Computed values

Calculations on orthorhombic AsB₄P₃ (Amm2, no. 38) with DFT (PBEsol) yield an energy of formation of -0.32 eV/atom.

Calculations on monoclinic barium tin oxide (BaSn₂O₅) (C2/m, no. 12) with PET-OMat-S (machine-learned potential) (remark: without LO-TO splitting) yield a top optical phonon of 752 cm-1.

Calculations on trigonal magnesium molybdenum fluoride (MgMoF₆) (P-31c, no. 163) (+0.8% biaxial strain in the (0001) plane) with DFT (r2SCAN) yield a net moment of 0.25 μB/atom.

Calculations on C8O4Se2 (Pca21) with mBJ yield a mean electron mass of 3.61 m_e.